Simulation summary

Q: What does PBEsol give for W6C5 [C2/m]?
A: The cell volume per atom is 10.8 Å³/atom.

Task: estimate the LDA result for Ge2SSe [P21/m].
Answer: cell volume per atom 20.1 Å³/atom

Q: What does PBE+D3(BJ) give for In3GaSe4 [Pm]?
A: The cell volume per atom is 28.0 Å³/atom.

Task: estimate the LDA result for Y4In3Cu [Im-3m].
Answer: cell volume per atom 23.5 Å³/atom